With DD-PBE0 on HSE06 geometries, we obtain for the $\mathrm{Mn_{Ga}}$–$\mathrm{Li_{Ga}}$ complex in GaN (gallium nitride) (charge 0, spin 1, about Cs symmetry, nucleus: Li with 4 N at 1.98 to 2.27 Å, part of the defect, 3.24 Å from the atom with the most spin) an isotropic ⁷Li hyperfine coupling a of 0.72 MHz, an axial ⁷Li hyperfine coupling b (A∥ = a + 2b) of 0.89 MHz, a quadrupole coupling eQVzz/h of ⁷Li of -0.26 MHz and a net spin on the atom (in its Voronoi cell) of 0.003 electrons. With DFT (PBEsol), we obtain for Mg/Ge co-doped rocksalt GaN with 8.33% Mg and 8.33% Ge on the cation sites (stress-free, Ga$_{40}$Mg$_{4}$Ge$_{4}$N$_{48}$ SQS supercell, one configuration) (remark: not checked against measurements) a lattice constant a of 4.226 Å. Calculations on an O atom (neighbours Ga at 1.89 Å (which has 4 O), Zn at 2.00 Å (4 O), In at 2.10 Å (5 O), Ga at 2.20 Å (3 O); 3.98 Å from the defect) at an O vacancy holding one H (charge 0; as H on metal; the missing O was bonded to 1 In, 1 Ga and 1 Zn; nearest metals In at 2.0 Å, Zn at 2.2 Å, Ga at 2.4 Å, Zn at 3.1 Å and Zn at 3.2 Å) in amorphous In-Ga-Zn-O (In:Ga:Zn = 1:1:2) with HSE06 on r²SCAN geometries (remark: not checked against measurements; a learned potential made the glass; it may ionize in a larger cell; this form is never the stable one in HSE06) yield an isotropic ¹⁷O hyperfine coupling of -61.5 MHz, a principal ¹⁷O hyperfine value (smallest in size) of -54.4 MHz, a principal ¹⁷O hyperfine value (middle in size) of -54.7 MHz and a principal ¹⁷O hyperfine value (largest in size) of -75.5 MHz. Calculations on GeTe (germanium telluride) (R3m, No. 160) (polar rhombohedral structure, in compression along [10-10], other stresses relaxed) with DFT (r2SCAN) (remark: past the first instability in r2SCAN) yield a true compressive stress (at 20% compressive strain) of 8.47 GPa, a true compressive stress (at 21% compressive strain) of 8.75 GPa, a true compressive stress (at 21.7% compressive strain) of 8.82 GPa, a true compressive stress (at 22% compressive strain) of 8.81 GPa, a true compressive stress (at 22.5% compressive strain) of 8.63 GPa and a true compressive stress (at 23% compressive strain) of 8.30 GPa. Calculations on Ga diffusion within the Σ5 symmetric tilt grain boundary with (310) boundary plane and [001] tilt axis in fcc Rh with DFT (r2SCAN) (remark: this method missed its lab check) yield an energy of the substitutional Ga above the most stable state of Ga there of 0.00 eV, an energy of the pair of substitutional Ga and a vacancy on Rh sites above the most stable state of Ga there of 1.25 eV and an energy of the Ga interstitial or interstitialcy above the most stable state of Ga there of 0.57 eV. With hybrid DFT (HSE06), we obtain for interstitial H near the interface of amorphous Al2O3 on amorphous SiO2 (0.7 Å into the amorphous SiO2 from interface 1, bonded to 1 O at charge +1, bonded to 2 Al at charge -1, Fermi level at the VBM of amorphous Al2O3, against H2 molecules) (remark: one site in one model; not checked against measurements) a formation energy (charge +1) of -3.00 eV and a formation energy (charge 0) of 2.32 eV. Calculations on the CH$_{3}$CH$_{2}$I* → CH$_{3}$CHI* + H* step on ruthenium(0001) carrying 3.1 preadsorbed N,N'-dimethylacetamidinate (Me-amd) ligands per nm² (1.59 nm² cell, Me-amd: N,N'-dimethylacetamidinate) with optB88-vdW//rev-vdW-DF2 (remark: not checked against measurements) yield a reaction energy (each species adsorbed separately) of 1.49 eV. Calculations on bilayer GaSe with parallel layers in the AbbA AbbA stacking (anion sites in capitals, lowest plane first, at a biaxial strain of +2%) with rev-vdW-DF2 (remark: not checked against measurements; sensitive to the choice of valence shells) yield an energy relative to AbbA BccB stacking of 74.67 meV per unit cell and an interlayer spacing between the facing atomic planes of 3.865 Å. Calculations on wurtzite CdS (P63mc) with Al on 2.78% of the Cd sites (5.5×10²⁰ cm⁻³) (periodic array of neutral dopants, at the undoped r2SCAN+rVV10 lattice, no spin-orbit coupling) with DFT (r2SCAN) (remark: the same calculation in HSE06 missed its lab check) yield a Fermi level above the valence band edge of 2.574 eV, a rise of the absorption edge of 1.059 eV, an optical effective mass of the electrons of 0.378 m_e and a unscreened plasma energy of 1.42 eV. With HSE06 ΔSCF, we obtain for an O atom (bonded to 2 Hf at 1.96 to 1.99 Å with an angle of 128°; 4.0 Å from the defect's centre; 2.4 Å into the amorphous HfO2 from the interface) at an O vacancy (charge 0; 3.2 Å into the amorphous HfO2 from the interface) in a stack of (001)Si/HfO$_{2}$ structure (remark: atoms' shifts narrowly missed their lab check; one small model of the interface) a core-level O 1s binding-energy shift (relative to the same atom without the defect) of 0.01 eV. Calculations on InAlP2 (P-4m2) with Se on 1.56% of the P sites (3.4×10²⁰ cm⁻³) (ordered alloy, periodic array of neutral dopants, at the undoped r2SCAN lattice, no spin-orbit coupling) with LAK on r²SCAN geometries (remark: not checked against measurements) yield a dopant scattering potential for electrons (rms matrix element times cell volume, between states 1.11 Å⁻¹ apart and 0.14 eV from the band edge) of 98 eV Å³. With rev-vdW-DF2, we obtain for the band of the bend of CH bonded to three Si (2 modes per cell) at the reacting site after the step SiH4(g) → SiH3* + H* (at an atom of a step's edge and the lower terrace's nearest (bare Si and bare C); with very narrow terraces) on otherwise H-covered 4H-SiC(000-1) with bilayer steps (cell covering 2.6 square nanometres) (remark: not checked against measurements; the product may have lower forms) an infrared intensity (per cell, field normal to the surface) of 0.1 km/mol. With r²SCAN+rVV10, we obtain for the reaction CBr4(g) → CBr3* + Br* (dissociative adsorption) at two atoms of one trimer (bare As and bare As) on clean GaAs(111)B(2×2) slab (cell cross-section 1.66 nm² parallel to the surface) a length of the new C-As bond in the product of 2.01 Å and a length of the new Br-As bond in the product of 2.41 Å. With rev-vdW-DF2, we obtain for the band of the antisymmetric N-C stretch of CH3 bonded to N (mixed with the rock of CH3 bonded to N; the higher in wavenumber of 2 such; one mode per cell) at the reacting site before the step SiMe3* → SiMe2* + Me* (earlier: SiMe3(NMe2) dissociates at its bond to NMe2) on bare Al(111) (1.1 nm² cell) (remark: such values missed their lab check in r2SCAN+rVV10) a harmonic wavenumber of 1087 cm-1. With hybrid DFT (HSE06), we obtain for the $\mathrm{H_{i}}$–$\mathrm{Zr_{Al}}$ complex in sapphire (aluminum oxide) (charge -2, spin 1, about C3 symmetry, nucleus: Al with 1 H at 1.61 Å and 6 O at 1.88 to 2.15 Å, 3.4 Å from the atom with the most spin) (remark: the isotropic part lacks core polarization) an isotropic ²⁷Al hyperfine coupling a of -5.55 MHz and an axial ²⁷Al hyperfine coupling b (A∥ = a + 2b) of -0.07 MHz. Calculations on a neutral As atom on N's site in AlN(11$\bar{2}$0) (clean surface) (calculated in a cell of 1.07 square nanometers) with HSE06-D3(BJ)//r²SCAN+rVV10 (remark: its k-points omit Γ, so the gap may be too wide) yield a calculated gap of the thin slab with its surface states (with As in the third atomic layer) of 3.84 eV, a highest occupied level of the slab (with As in the third atomic layer, relative to vacuum) of -5.75 eV, a lowest unoccupied level of the slab (with As in the third atomic layer, relative to vacuum) of -1.91 eV, a calculated gap of the thin slab with its surface states (with As in the fourth atomic layer) of 3.90 eV, a highest occupied level of the slab (with As in the fourth atomic layer, relative to vacuum) of -5.73 eV and a lowest unoccupied level of the slab (with As in the fourth atomic layer, relative to vacuum) of -1.83 eV. Calculations on gaseous TiCl3(NC4H8) (name: trichloro(pyrrolidino)titanium) with G0W0@ωB97X-D3(BJ)//ωB97X-D3(BJ) (remark: not checked against measurements) yield a binding energy of occupied level 13 (counted from the highest, with levels of like energy grouped) of 15.5 eV, a binding energy of occupied level 14 (counted from the highest, with levels of like energy grouped) of 17.0 eV, a binding energy of occupied level 15 (counted from the highest, with levels of like energy grouped) of 17.3 eV, a binding energy of occupied level 16 (counted from the highest, with levels of like energy grouped) of 19.7 eV, a binding energy of occupied level 17 (counted from the highest, with levels of like energy grouped) of 20.1 eV and a binding energy of occupied level 18 (counted from the highest, with levels of like energy grouped) of 24.1 eV. With r²SCAN on r²SCAN+rVV10 geometries, we obtain for a surface W atom (bonded to 10 W, and to O and Cu of the adsorbate; level with the adsorbate-free surface's top heavy atom) beside the adsorbed product of the step Cu(acac)2 → Cu(acac)* + acac* on clean (110) surface of tungsten (surface coverage 0.88 nm⁻²) (remark: the product may have lower forms) a Bader charge of W (ground state) of 0.23 e and a Bader charge of W (with the core hole, counting its charge) of -0.35 e. Calculations on an In atom (with a share of the trapped electrons; neighbours O at 2.11, 2.12, 2.13 and 2.18 Å; nearest metal Zn at 2.83 Å; 2.09 Å from the defect) at an O vacancy (charge 0; the missing O was bonded to 3 In and 1 Zn; nearest metals Zn at 1.5 Å, In at 2.1 Å, In at 2.1 Å, In at 2.6 Å and In at 3.5 Å) in amorphous In-Ga-Zn-O (In:Ga:Zn = 2:1:1) with DFT (r2SCAN) (remark: such values missed their lab check, which had only other elements; a learned potential made the glass; it may ionize in a larger cell) yield a quadrupole coupling C_Q of ¹¹⁵In of 141 MHz and a field-gradient asymmetry η of 0.60. With DFT (r2SCAN), we obtain for an O atom (bonded to 1 Ga and 3 Zn; 3.32 Å from the defect) at interstitial H (charge -1; as a hydroxyl; nearest metals Ga at 2.3 Å, Zn at 2.4 Å, Zn at 2.6 Å, Zn at 2.7 Å and Zn at 3.0 Å) in amorphous oxide of Ga and Zn in the atomic ratio 1:2 (remark: not checked against measurements; a learned potential made the glass; metals trap two of the electrons, and in HSE06 such forms are almost never as stable as charge +1; includes a lasting rearrangement of the glass; without the cell's charged background, about 0.2 eV higher per unit of positive charge; with the core hole its sign may differ) an initial-state O 1s binding-energy shift (relative to its element's mean in the defect-free film) of -0.05 eV and an initial-state O 1s binding-energy shift (relative to the same atom without the defect) of 0.18 eV. With r²SCAN+rVV10//rev-vdW-DF2, we obtain for the reaction AlH3(N(CH3)3)* → AlH2(N(CH3)3)* + H* on Al-terminated Al3Ta(110) precovered with 7.2 Br per nm² (1.4 nm² cell) (remark: the same calculation in rev-vdW-DF2 missed its lab check on clean surfaces' barriers; the layer has a lower arrangement that the search missed; the surface itself rearranges; may include a further rebuilding of the surface) an energy of the transition state relative to the gas-phase reactant of -0.66 eV. With PBEsol on r²SCAN geometries, we obtain for an extra Rh atom in amorphous Sc2O3 (charge +1, mean over cells) (remark: not checked against measurements; a learned potential made the glass; the glass settles at the lowest site, which raises the barrier) a barrier to migrate 10 Å from its lowest site of 2.59 eV. With HSE06-D3(BJ)//r²SCAN+rVV10, we obtain for the reaction GeH3SiH3(g) → GeH2SiH3* + H* (dissociative adsorption; GeH2SiH3 goes to the Ge rest atom and H to the Ge adatom) at an adatom and the nearest rest atom (bare Ge and bare Ge) on clean Ge(111) 2×2 surface with Ge adatoms (cell cross-section 1.66 nm² parallel to the surface) (remark: r2SCAN+rVV10 missed its lab check on barriers; a lower path may exist) an activation barrier (from the adsorbed state) of 0.69 eV, a transition-state energy (relative to the separated reactants) of 0.13 eV, a reverse barrier of 1.64 eV and an overall barrier (largest rise from any state to a later one) of 0.69 eV. Calculations on an ordered monolayer of the thiol C6H6S (R-SH → RS* + H*, R = phenyl, H* on a surface anion) on bare MgO(100) (3.79 molecules per nm², 2 per cell) with optB88-vdW on rev-vdW-DF2 geometries (remark: this kind of calculation missed its lab check; such changes were mostly too negative; protons moved, so the layer isn't quite the equation's product) yield a change in work function on coating (the step in the vacuum level, with no band bending) of 0.76 eV. Calculations on ruthenium diffusion via vacancies in ZrSi$_{2}$ (zirconium disilicide) (Cmcm, No. 63) (on Zr's site, paired with a Zr vacancy, axes c < a < b) with PBEsol on r²SCAN geometries (remark: the same calculation in r2SCAN missed its lab check) yield an activation energy of diffusion at a fixed vacancy concentration of 3.60 eV. With HSEsol, we obtain for the $\mathrm{Pd_{Zn}}$ defect in ZnO (zinc oxide) (energetically preferred configuration in each charge state) (remark: not checked against measurements) a relaxation volume (charge -1, Fermi level at the valence band top) of 5.1 Å³, a relaxation volume (charge -1, Fermi level at the conduction band bottom) of 2.7 Å³, a slope of the formation energy with tensile biaxial strain in the (001) plane (charge -1, Fermi level at the valence band top) of -86 meV/%, a slope of the formation energy with tensile strain under uniaxial stress along [100] (charge -1, Fermi level at the valence band top, minimum over orientations) of -49 meV/% and a slope of the formation energy with tensile strain under uniaxial stress along [100] (charge -1, Fermi level at the valence band top, maximum over orientations) of -10 meV/%. With LAK on r²SCAN geometries, we obtain for a Ga atom (bonded to 4 O at 1.82 to 1.85 Å) in amorphous In-Ga-Zn-O (In:Ga:Zn = 1:2:1) (pristine, quenched model 8) (remark: such values missed their lab check; a learned potential made the glass) a quadrupole coupling C_Q of ⁷¹Ga of 13.5 MHz. With non-spin-polarized r²SCAN+rVV10//rev-vdW-DF2 in VASP, we obtain for the reaction Ir(C2H4)(Cp)* → Ir(Cp)* + C2H4* on Ir(100) (remark: the same calculation in rev-vdW-DF2 missed its lab check; these minima needn't be the lowest) a forward barrier from the local minimum just before the transition state of 0.190 eV and a reverse barrier from the local minimum just after the transition state of 0.680 eV. Calculations on a Zn atom (bonded to 4 O at 1.87 to 2.14 Å) in amorphous In-Zn oxide (In:Zn = 2:1) (defect-free, quenched sample 3) with LAK on r²SCAN geometries (remark: such values missed their lab check; a learned potential made the glass) yield a quadrupole coupling C_Q of ⁶⁷Zn of 28.6 MHz. With harmonic transition-state theory on r²SCAN+rVV10//rev-vdW-DF2, we obtain for the elementary step SiH$_{4}$* → SiH$_{3}$* + H* on the Si termination of NbSi$_{2}$(10$\bar{1}$2) at 9.1 nm⁻² Cl precoverage (1.53 nm² of surface per periodic cell) (remark: the same calculation in rev-vdW-DF2 missed its lab check on clean surfaces' barriers; the layer has a lower arrangement that the search missed; the surface itself rearranges; the layer rearranges into a higher form than its reference, and a lower one may exist; the search may have missed a lower arrangement of the layer; may include a further rebuilding of the surface; the barrier may be far too high, as the top wasn't joined to the reactant; any barrier to entering the layer is left out; no saddle, as the path falls straight to the products) a log10 of the reaction probability per collision from the gas (300 °C, if the layer doesn't block it) of -5.8. Calculations on the gas-phase dissociative ionization e⁻ + Ti(OMe)4(NHMe2) → Ti(OMe)3(NHMe2) + OCH3⁺ (rearranged) + 2 e⁻ with B2GP-PLYP-D3(BJ)//ωB97X-D3(BJ) (remark: not checked against measurements) yield a thermochemical threshold energy at 0 K of 11.20 eV. With rev-vdW-DF2, we obtain for Ir substituting for one Si atom 4.5 Å below the Si-terminated (10$\bar{1}$1) surface of MoSi$_{2}$ in its hexagonal form (remark: this method missed its lab check on pure metals) a substitution energy (Ir taken from solid Ir, Si returned to solid Si) of 1.76 eV.